DFT results

We ran r²SCAN+rVV10 on monoclinic AgHgCl4 (#14) (remark: the magnetic order is undecided) and found that its net magnetic moment is 0.0 μB per atom.
When orthorhombic LiNiOsO4 (#74) is calculated with r²SCAN+U, the formation energy is -1.4 eV per atom.
We ran r²SCAN+U+rVV10 on CrWCl6 (P2/m) and found that its volume is 23 Å³ per atom.
We ran r²SCAN+rVV10 on trigonal CrAsTe3 (#156) and found that its net magnetic moment is 0.0 μB per atom.